DFT results

formula & symmetry & functional & remark & highest zone-center phonon [cm⁻¹] \\
\hline
tetragonal Mo$_{2}$RuNb & P4/mmm & DFT-PBEsol & without LO-TO splitting & 261 \\
hexagonal V$_{3}$Ta$_{2}$HfN$_{6}$ & P-6m2 & DFT-PBEsol & without LO-TO splitting & 691 \\
monoclinic Nb$_{5}$Ti & C2/m & PET-MAD-S 1.6 (machine-learned potential) & without LO-TO splitting & 206 \\
Ti2TaWN4 & I4/mmm & DFT-PBEsol & without LO-TO splitting & 653 \\